Calculated properties

At the r2SCAN+rVV10 level, Li₂Cu₂UTe₄ in C2/m, no. 12 shows a Cu 3d PDOS at EF (states/eV/Cu atom) of 0.051, a U 6d PDOS at EF (states/eV/U atom) of 0.11, a U 5f PDOS at EF (states/eV/U atom) of 1.50, a Te 5s PDOS at EF (states/eV/Te atom) of 0.004 and a Te 5p PDOS at EF (states/eV/Te atom) of 0.14.
At the r²SCAN level, TiCrFeAl in F-43m shows a compression modulus of 143 GPa.
At the r²SCAN level, La₈Au₂In in C2/m, no. 12 shows an average partial charge on lanthanum by Bader partitioning of 0.74 e, an average partial charge on gold by Bader partitioning of -2.08 e and an average partial charge on indium by Bader partitioning of -1.74 e.
At the r²SCAN level, NaYbCu2F8 in I422 shows a magnetic moment of 0.08 μB per atom.
According to r2SCAN+rVV10, Tl₂MnZr₂Te₆ in C2/m, no. 12 has a largest sphere-integrated spin magnetisation of 4.41 μB.
According to r²SCAN, SrMgIn in P4/nmm, no. 129 has a position of the reflectivity dip of 420 nm and a reflectance R(λ_dip) of 45 %.
At the r²SCAN level, RhPt12Sn3 in P4/mmm shows a per-atom electron population of the occupied Sn(5p) states of 2.5 and an occupied Sn 5p band center relative to the Fermi level of -5.38 eV.
According to r²SCAN, Sc₄Ru₂GaSn in R3̄m, no. 166 has a position of the reflectivity dip of 650 nm and a reflectance R(λ_dip) of 39 %.
At the r²SCAN level, FeNbN in P4/nmm shows a magnetic moment of 0.72 μB per atom.
At the r²SCAN level, Mg₃Rh₂Pt in P3̄m1, no. 164 shows a width of the hyperbolic frequency range of 0.00 eV and an average interband ε₂ between 800 and 2500 nm of 19.
According to r²SCAN, ScZr₂Cu₃ in P4/mmm, no. 123 has a largest sphere-integrated spin magnetisation of 0.39 μB.
According to r2SCAN+rVV10, Co₂VTe₆ in C2/m, no. 12 has a DOS at EF with SOC of 0.39 per eV per atom.